Mg2ZnAs2 in P3m1 was studied in DFT-HSE06, where its calculated min. direct gap equals 1.43 eV and its calculated E_g^SOC equals 1.06 eV.
Hf2ZrSi2 in Pmc2_1 (slab: large) was studied in DFT-r2SCAN, where its r²SCAN ΔE_ads(F) equals -2.969 eV.
CaZrNi2As2 in P6_3/mmc was studied in HSE06 with spin-orbit coupling, where its decrease in the HSE06 bandgap on including SOC equals 0.00 eV.
Ga3BN4 in Cm was studied in r2SCAN+rVV10, averaged at 300 K, where its average hole effective mass equals 0.79 m0.